First-principles data

Calculations on a sheet of diantimony trisulfide (C2/m) (1L) with PET-OMat-S+D3(BJ) (machine-learned potential) yield a formation energy per atom of -0.29 eV/atom.
Calculations on Ge2Hf3SiN8 (Pm) with PET-OMAD-S (machine-learned potential) yield a formation energy per atom of -0.98 eV/atom.
Calculations on Ga2PAs (P3m1) with GGA-PBEsol (remark: doubtful: it includes the strain energy of another functional's geometry) yield a formation energy per atom of -0.33 eV/atom.
With PBE+D3(BJ), we obtain for Zn4SiGe3N8 (P1) (remark: doubtful: it includes the strain energy of another functional's geometry) a formation energy per atom of -0.42 eV/atom.
Calculations on NdMn6Si5Ge (P6mm) with MACE-MPA-0 (machine-learned potential) yield a formation energy per atom of -0.39 eV/atom.
With MACE-MPA-0 (machine-learned potential), we obtain for MoSiC2 (R3m) a formation energy per atom of 0.14 eV/atom.
With PET-OMat-S (machine-learned potential), we obtain for zinc blende aluminium arsenide a formation energy per atom of -0.48 eV/atom. In the lab, it shows a formation enthalpy of -27.8 kcal/mol (298 K).
With GGA-PBE, we obtain for EuSnN2 (P3m1) a formation energy per atom of -0.33 eV/atom.
Calculations on rhombohedral K2Sn2O3 with SevenNet-0 (machine-learned potential) yield a formation energy per atom of -1.49 eV/atom.
With LDA, we obtain for Ti3CoPd2Ge3 (Amm2) (remark: doubtful: it includes the strain energy of another functional's geometry) a formation energy per atom of -0.73 eV/atom.
Calculations on NbWMo2Ge4Si4 (P1) with GGA-PBE yield a formation energy per atom of -0.26 eV/atom.
With LDA, we obtain for gamma-MoC (P-6m2) (remark: doubtful: it includes the strain energy of another functional's geometry) a formation energy per atom of -0.22 eV/atom. Experimentally, it has a formation enthalpy of -8.4 kJ/mol (simple hexagonal, 298 K).
Calculations on Cd4HfSnO8 (P2/m) with r²SCAN (remark: doubtful: it includes the strain energy of another functional's geometry) yield a formation energy per atom of -1.97 eV/atom.
With PBE+D3(BJ), we obtain for NaLiBa6N2 (P-6m2) (remark: doubtful: it includes the strain energy of another functional's geometry) a formation energy per atom of -0.30 eV/atom.
Calculations on TaWGe2Si2 (C2/m) with MACE-MPA-0 (machine-learned potential) yield a formation energy per atom of -0.19 eV/atom.
With MACE-MPA-0 (machine-learned potential), we obtain for Ga5As3Sb2 (Cm) a formation energy per atom of -0.25 eV/atom.
Calculations on CaY2Te4 (P2/m) with PET-OMat-S (machine-learned potential) yield a formation energy per atom of -1.50 eV/atom.
Calculations on PdSeS (Pca21) with PET-MAD-S 1.6 (machine-learned potential) (remark: doubtful: it relaxed to a cell whose proportions differ from the given one's by over 8%) yield a formation energy per atom of -0.35 eV/atom.
With PET-MAD-S 1.6 (machine-learned potential), we obtain for a sheet of Mg3Br4Cl2 a formation energy per atom of -1.94 eV/atom.
With GGA-PBE, we obtain for La4N3H3 (P2/m) (remark: doubtful: it includes the strain energy of another functional's geometry) a formation energy per atom of -1.17 eV/atom.
Calculations on WC-type NbN (P-6m2) with GGA-PBEsol (remark: doubtful: it includes the strain energy of another functional's geometry) yield a formation energy per atom of -1.37 eV/atom. When NbN (phase not stated) is measured, the formation enthalpy is -236.4 kJ/mol (298.15 K).
Calculations on a sheet of TaIrS4 (Pmn21) (1L) with PET-OMat-S+D3(BJ) (machine-learned potential) yield a formation energy per atom of -0.80 eV/atom.
Calculations on RbKH2In2B2P4O18 (P1) with LAK (remark: doubtful: it includes the strain energy of another functional's geometry) yield a formation energy per atom of -2.38 eV/atom.
Calculations on CaFeCoP2 (I-4m2) with GGA-PBE yield a formation energy per atom of -0.86 eV/atom.
Calculations on PbSn3O8 (Cmmm) with r2SCAN+D3(BJ) (remark: doubtful: it includes the strain energy of another functional's geometry) yield a formation energy per atom of -1.77 eV/atom.
Calculations on L12 cerium trialuminide with GGA-PBEsol yield a formation energy per atom of -0.33 eV/atom.
Calculations on TlInP2S7 (C2) with LAK (remark: doubtful: it includes the strain energy of another functional's geometry) yield a formation energy per atom of -0.56 eV/atom.
With GGA-PBEsol, we obtain for C54 titanium disilicide (Fddd) a formation energy per atom of -0.67 eV/atom. Experimentally, it has a formation enthalpy of -42.9 kcal/mol, or -0.62 eV/atom (298 K).
With r2SCAN+rVV10, we obtain for Pb8Se3STe4 (R-3m) (remark: doubtful: it includes the strain energy of another functional's geometry) a formation energy per atom of -0.58 eV/atom.
Calculations on La3LuZr4O14 (R-3m) with GGA-PBE (remark: doubtful: it includes the strain energy of another functional's geometry) yield a formation energy per atom of -3.47 eV/atom.
Calculations on B32 LiCd with GGA-PBEsol yield a formation energy per atom of -0.27 eV/atom.
Calculations on Sb2SeTe2 (R3m) with r2SCAN+D3(BJ) (remark: doubtful: it includes the strain energy of another functional's geometry) yield a formation energy per atom of -0.16 eV/atom.